DFT results

## KTlSbF<sub>5</sub> (space group Cmcm), element: F, temperature: 500, vacancies: 2
PET-MAD corrected by r2SCAN, by classical dynamics results
log₁₀ D*(F) (value or upper bound, 500 K, 2% F vacancies, MD with a DFT-corrected MLIP): -6.90 cm²/s
log₁₀ σ_F (ionic, 500 K, 2% of F sites vacant, MD with DFT-corrected potential, value or upper limit): -1.42 S/cm
activation energy for F diffusion with 2% F vacancies from MD with a DFT-corrected potential: 0.29 eV